Q: What does DFT (PBE) give for a neutral Br_i center in Ag4Br3Cl (space group Pm-3m) (32-site supercell)?
A: The maximum host-atom displacement is 0.967 Å.

Task: estimate the DFT (PBE) result for a neutral H_i center in rock-salt SSr (32-site supercell).
Answer: maximum host-atom displacement 0.063 Å

Q: What does DFT (PBE) give for a neutral H_i center in tetragonal rutile O2V (24-site supercell)?
A: The maximum host-atom displacement is 0.210 Å.

Q: What does DFT (r2SCAN) give for a neutral V_O center (site 6 of 8) in In2Mg3O8Si (space group P1) (28-site supercell)?
A: The maximum host-atom displacement is 0.493 Å.

Task: estimate the DFT (PBEsol) result for a neutral V_O center (next to 1 Cu) in Cu2GaO4Sc (space group P-3m1) (32-site supercell).
Answer: maximum host-atom displacement 0.333 Å

Q: What does DFT (PBE) give for a neutral Sn_i center in vacancy-ordered double perovskite Cs2I6Sn (36-site supercell)?
A: The maximum host-atom displacement is 0.658 Å.

Task: estimate the DFT (PBEsol) result for a neutral Te_i center in CdCsGdTe3 (space group Cmcm) (36-site supercell).
Answer: maximum host-atom displacement 1.344 Å

Q: What does DFT (PBE) give for a neutral I interstitial in TlI (space group I4/mmm) (under +1% of biaxial strain in the (001) plane, 32-atom cell)?
A: The maximum host-atom displacement is 0.600 Å.

Task: estimate the DFT (PBEsol) result for a neutral N_i center in Ag2Al5 (space group R-3m) (28-site supercell).
Answer: maximum host-atom displacement 0.211 Å

Q: What does DFT (PBEsol) give for a neutral Ag_i center in Ag2K2SeTe (space group P4mm) (24-site supercell)?
A: The maximum host-atom displacement is 0.943 Å.

Q: What does PBE+D3(BJ) give for a neutral H_i center in Ga4SSe3 (space group P3m1) ((0001)-oriented, in-plane biaxial strain of +2%, supercell size 32 atoms)?
A: The maximum host-atom displacement is 0.530 Å.

Q: What does DFT (r2SCAN) give for a neutral He interstitial in In3GaP4 (space group P-43m) (32-atom cell)?
A: The maximum host-atom displacement is 0.028 Å.

Task: estimate the DFT (PBEsol) result for a neutral O_i center in low quartz (O2Si) (27-site supercell).
Answer: maximum host-atom displacement 0.634 Å

Q: What does DFT (PBE) give for a neutral V_O center (5-fold site) in O6SnSr2Ti (space group C2/m) (30-site supercell)?
A: The maximum host-atom displacement is 0.404 Å.

Task: estimate the DFT-LDA result for a neutral Li_i center in CdSSe3Zn3 (space group R3m) (32-site supercell).
Answer: maximum host-atom displacement 0.198 Å

Task: estimate the DFT (r2SCAN) result for a neutral Pd_i center in O3PdSr2 (space group Immm) (30-site supercell).
Answer: maximum host-atom displacement 0.559 Å